Simulation summary

r2SCAN+rVV10 with HSE06 band edges run on tetragonal Ba2PbO4 (001)/cubic RbAu (110) heterostructure finished: VBM of Ba2PbO4 relative to RbAu = -2.20 eV, CBM of Ba2PbO4 relative to RbAu = 0.0295 eV
r2SCAN+rVV10 with HSE06 band edges run on P63/mmc Zn(0001) on P31c Si3N4(10-10) (remark: this method failed a lab check: a barrier's change between two metals on one substrate) finished: Schottky barrier to the conduction band = 3.90 eV, Schottky barrier to the valence band = 2.24 eV
r2SCAN+rVV10 with HSE06 band edges run on tetragonal TiAl (101)/orthorhombic CaNb2O4 (010) Schottky contact (remark: this method failed a lab check: a barrier's change between two metals on one substrate) finished: Schottky barrier to the conduction band = 2.05 eV, Schottky barrier to the valence band = 0.0437 eV
r2SCAN+rVV10 run on cubic BN (100) with an orthorhombic InGaN2 (100) [wurtzite (11-20)] overlayer finished: interfacial work of separation = 2.76 J/m², shortest film–substrate distance = 1.44 angstrom, interface dipole = -1.06 eV
an estimate of the branch point (r2SCAN) run on Cd4SSeTe2 [No. 121] finished: branch-point energy relative to the valence band maximum = 1.03 eV
r2SCAN+rVV10 run on P4/nmm PaAs2(001) on Fm-3m Fe3Al(100) finished: interfacial work of separation = 3.50 J/m², shortest film–substrate distance = 2.44 angstrom, V_CPD = 0.592 eV
r2SCAN+rVV10 run on Im-3m V(110) on Im-3m Cr(110), fit 2 finished: interfacial work of separation = 6.03 J/m², shortest film–substrate distance = 2.58 angstrom
r2SCAN+rVV10 with HSE06 band edges run on tetragonal WSi2 (101)/hexagonal MoTe2 (0001) Schottky contact (remark: this method failed a lab check: a barrier's change between two metals on one substrate) finished: Schottky barrier to the conduction band = 0.462 eV, Schottky barrier to the valence band = 0.746 eV
r2SCAN+rVV10 run on tetragonal SrTiN2 (001) with a cubic GaP (100) overlayer finished: interfacial work of separation = 1.39 J/m², shortest film–substrate distance = 1.95 angstrom, interface dipole = 2.71 eV
HSE06 + SOC run on interface of Ge with SiGe (Ge content 21.875%), pseudomorphic on Ge(110) finished: CBM of Si0.78125Ge0.21875 relative to Ge = -0.327 eV, VBM of Ge relative to Si0.78125Ge0.21875 = 0.448 eV, theoretical bandgap of Ge = 0.716 eV, theoretical bandgap of Si0.78125Ge0.21875 = 0.837 eV
r2SCAN+rVV10 run on F-43m BAs(100) on Pmn21 Ag3PS4(100) finished: interfacial work of separation = 1.14 J/m², shortest film–substrate distance = 2.33 angstrom
r2SCAN+rVV10 with HSE06 band edges run on F-43m InP(110) on P63/mmc MoSe2(0001) finished: VBM of InP relative to MoSe2 = -0.121 eV, CBM of InP relative to MoSe2 = -0.141 eV
r2SCAN+rVV10 run on Fm-3m Na2Te(111) on Fd-3m Si(111) finished: shortest film–substrate distance = 2.68 angstrom
r2SCAN+rVV10 run on tetragonal CuInSe2 (110) with a cubic NaCl (100) overlayer finished: interfacial work of separation = 0.299 J/m², shortest film–substrate distance = 2.70 angstrom, interface dipole = -1.38 eV
r2SCAN+rVV10 run on tetragonal BaS3 (100) with an orthorhombic MoO3 (100) overlayer finished: interfacial work of separation = 0.346 J/m², shortest film–substrate distance = 2.65 angstrom, interface dipole = 0.892 eV
r2SCAN+rVV10 run on tetragonal Zn3P2 (100) with a cubic BaZrO3 (110) overlayer, coincidence cell 2 finished: interfacial work of separation = 1.24 J/m², shortest film–substrate distance = 1.93 angstrom, interface dipole = -1.01 eV
r2SCAN+rVV10 run on trigonal CaCd2Sb2 (0001) with an orthorhombic YGe (001) overlayer finished: shortest film–substrate distance = 2.64 angstrom, interface dipole = -0.758 eV
r2SCAN+rVV10 with HSE06 band edges run on monoclinic AlNbO4 (001)/cubic MgSe (100) heterostructure finished: VBM of AlNbO4 relative to MgSe = -3.76 eV, CBM of AlNbO4 relative to MgSe = -1.18 eV
r2SCAN+rVV10 with HSE06 band edges run on rhombohedral InGaZnO4 (11-20)/trigonal SiO2 (10-10) heterostructure finished: VBM of InGaZnO4 relative to SiO2 = 0.940 eV, CBM of InGaZnO4 relative to SiO2 = -3.94 eV
r2SCAN+rVV10 with HSE06 band edges run on rhombohedral BaGeF6 (10-10)/cubic NaF (100) heterostructure finished: VBM of BaGeF6 relative to NaF = -1.40 eV, CBM of BaGeF6 relative to NaF = -1.68 eV
r2SCAN+rVV10 run on double perovskite Ca3WO6 (10-1) with a cubic MgAl2O4 (110) overlayer finished: interfacial work of separation = 2.40 J/m², shortest film–substrate distance = 1.86 angstrom, interface dipole = 1.04 eV
r2SCAN with HSE06 band edges run on Ir/InAlP2 (110) metal-semiconductor junction (remark: this method failed a lab check: a barrier's change between two contacts on one III–V crystal; this method failed a lab check: a barrier's change between two nitrides or other such compounds on Si or Ge) finished: Schottky barrier to the conduction band = 1.16 eV, Schottky barrier to the valence band = 1.07 eV
r2SCAN+rVV10 run on orthorhombic AlGaN2 (010) [wurtzite (10-10)] with a Chevrel-phase Mo3Te4 (10-11) overlayer (remark: this method failed a lab check: work of separation) finished: interfacial work of separation = 0.638 J/m²
r2SCAN+rVV10 run on hexagonal MoS2 (0001) with a trigonal SrMg2As2 (0001) overlayer, coincidence cell 2 finished: interfacial work of separation = 0.467 J/m², shortest film–substrate distance = 2.71 angstrom, interface dipole = -0.655 eV